We ran PBEsol on a neutral missing Ge atom (v_Ge) (site 3 of 12) in Ge3 Si1 (Pm, #6) (Si-rich limit, 64-atom supercell) (remark: doubtful) and found that its defect formation enthalpy ΔHf is 2.6 eV.

When a neutral missing Pd atom (v_Pd) (site 1 of 3) in Au1 Fe2 Pd5 (Pbam, #55) (32-atom cell, μi = μi(pure element)) is calculated with r2SCAN+rVV10 (remark: doubtful: it includes the strain energy of another functional's geometry), the defect formation enthalpy ΔHf is 1.7 eV.

We ran r²SCAN on Ag1 Ge2 Hf1 (P4/nmm, #129) and found that its DOS within ~0.4 eV of EF is 0.365 states/eV per atom.

When Sc6Al2O (Fm-3m) is calculated with LDA, the theoretical band-gap energy is 0.0 eV.

We ran HSE06 on a substitutional B impurity at the C site (B_C) in C1 Rh1 Ti2 (R-3m, #166) (sublattice concentration 1/7) and found that its DOS within ~0.4 eV of EF is 0.502 states/eV per atom.

When MnTi2O4 (I41/amd) is calculated with AM05, the DOS within ~0.4 eV of EF is 0.545 states/eV per atom, the near-EF spin polarization is -26.91 % and the highest spin moment of any atom is 4.076 μB.

We ran WC on Cl substituting for S (site 1 of 2) in Cu2CdGeS3Te (Cm) (1 in 12) and found that its theoretical maximum gap around the Fermi energy is 0.382 eV and its theoretical HOMO-LUMO gap is 0.000 eV.

We ran rVV10 on Cu substituting for Pt in VWRhPt (Pmmm) (1 in 8) (remark: doubtful: it includes the strain energy of another functional's geometry) and found that its substitutional energy is 1.4 eV.